HISS gives Ga3In3SSe2Te3 in P1 (remark: doubtful: it includes the strain energy of another functional's geometry) a mixing energy relative to InGaSeTe and InGaSTe in the Cm structure of -0.135 meV per atom.